r2SCAN+D3(BJ) predicts that Zr2Pt2Se7Te [P3m1, No. 156] (shear strain of +1.2% between the [1-100] and [11-20] directions) has an avg. NN distance rNN of 2.617 Å, a distance from tellurium to the closest atom in its first coordination shell of 2.610 Å and a first-shell Te bond distance (max.) of 2.616 Å.
r2SCAN+D3(BJ) predicts that C4H12Ge [Pnma, No. 62] (using the C4H12Si cell parameters) has an avg. NN distance rNN of 1.140 Å and an average nearest-neighbor distance at the 4-coordinate Ge site of 1.951 Å.
r2SCAN+D3(BJ) predicts that Nb2W2S7Se [P3m1] (+1.8% shear strain between [1-100] and [0001]) has an avg. NN distance rNN of 2.446 Å, a distance from selenium to the closest atom in its first coordination shell of 2.571 Å and a first-shell Se bond distance (max.) of 2.573 Å.
DFT-r2SCAN gives Pd10Au2SeS [I4/mmm, No. 139] (+2% uniaxial deformation along [001], cell otherwise fixed) an avg. NN distance rNN of 2.579 Å, a distance from selenium to the closest atom in its first coordination shell of 2.525 Å and a first-shell Se bond distance (max.) of 2.525 Å.
DFT-PBEsol gives Y4Au3Sb [I4/mmm] (on the lattice of Ca4Au3Sb) an avg. NN distance rNN of 3.059 Å and an average nearest-neighbor distance at the 14-coordinate Y site of 3.353 Å.
HSE06+D3 predicts that CH4N2Se [P21/c, No. 14] (using the CH4N2S cell parameters) has an avg. NN distance rNN of 1.159 Å and a mean distance between the Se site and its first-shell neighbors of 1.779 Å.
DFT-r2SCAN predicts that CuIrAl10 [Pmmm, No. 47] (shear strain of +2.25% between the [010] and [001] directions) has an avg. NN distance rNN of 2.683 Å, a distance from copper to the closest atom in its first coordination shell of 2.573 Å and a first-shell Cu bond distance (max.) of 2.843 Å.
DFT-r2SCAN gives CuZnAs [P63mc, No. 186] ((11-20) in-plane biaxial strain of -4.5%, no out-of-plane cell relaxation) an avg. NN distance rNN of 2.339 Å, a distance from arsenic to the closest atom in its first coordination shell of 2.332 Å and a first-shell As bond distance (max.) of 2.621 Å.
rev-vdW-DF2 predicts that HfZrSn2Se2Te6 [Pm, No. 6] (using the HfZrTi2Se2Te6 cell parameters) has an avg. NN distance rNN of 2.767 Å and an average nearest-neighbor distance at the 6-coordinate Sn site of 2.873 Å.
DFT-r2SCAN predicts that ZrRuFeSn [F-43m] (on the lattice of ZrRuFeGe) has an avg. NN distance rNN of 2.654 Å and an average nearest-neighbor distance at the 8-coordinate Sn site of 2.654 Å.
DFT-r2SCAN predicts that LaSi2 (lanthanum disilicide) [I41/amd, No. 141] (using the YSi2 cell parameters) has an avg. NN distance rNN of 2.575 Å and an average nearest-neighbor distance at the 12-coordinate La site of 3.087 Å.
DFT-PBEsol gives LiLaO2 [P4/nmm, No. 129] (using the LiYO2 cell parameters) an avg. NN distance rNN of 2.049 Å and a mean distance between the La site and its first-shell neighbors of 2.081 Å.